Simulation summary

| formula | space group | system | method | remark | highest zone-center phonon frequency [cm-1] |
|---|---|---|---|---|---|
| L1₂-ordered Pd₃Ag | - | (001) plane strained biaxially by -2.25% | optB88-vdW | without LO-TO splitting | 216 |
| HfSeH₂ | R-3m | (0001) plane strained biaxially by -3% | rVV10 | without LO-TO splitting | 1446 |